formula & space group & system & method & remark & electron affinity [eV] \\
\hline
HfZrSe3Te & C2/m & sheet, 2 layers & r²SCAN+D3(BJ) & doubtful: the cells may differ in a second way, such as a distortion that only some of them made, so their differences needn't come from the stated change & 5.13 \\
ordered HgSe0.6Te0.4 & Imm2, No. 44 & (100) slab, t_film = 8.9 Å & LDA & doubtful: the cells may differ in a second way, such as a distortion that only some of them made, so their differences needn't come from the stated change & 4.59 \\
AuAsO4 & I-4 & (100) surface, 6.0 Å film & LDA & - & 6.29 \\
GaHgITe & - & freestanding sheet & HLE16 & doubtful & 4.99 \\
TeSe2 & - & neutral Se vacancy in a sheet, 36-atom cell & PBEsol & - & 4.80 \\
Hf2TiS5Se & Cm & sheet, 1 layer & r²SCAN+rVV10 & - & 5.54 \\
ordered PbS0.6Te0.4 & R-3m, No. 166 & (010) slab, t_film = 8.7 Å & PBEsol & - & 3.62 \\
BeAg2I4 & I-42m & (101) surface, 5.6 Å film & HSE06 & - & 2.68 \\